DFT results

At the DFT-r2SCAN level, the (100) surface plane of Ir2Pt (I4/mmm, no. 139) (5.5 Å thin film) shows a ⟨d_NN⟩ of 2.588 Å, a separation of the film's two opposite outermost atomic planes of 3.906 Å and a smallest interatomic separation of 2.580 Å.
According to r2SCAN+D3(BJ), the (11-20) surface plane of Ti2PdN (R-3m, no. 166) (5.9 Å thin film) has a mean density of states in a window of roughly ±0.2 eV centred on E_F of 0.755 states/eV per atom.
According to DFT-r2SCAN, neutral O(i) in Fe2P2O7 (P21/c, no. 14) (44 atoms per supercell) has a largest displacement magnitude among host-lattice atoms of 1.386 Å.
According to HISS, a neutral C vacancy in ZnC (P-3m1) (36-atom cell) (remark: doubtful) has a mean density of states in a window of roughly ±0.4 eV centred on E_F of 0.165 states/eV per atom.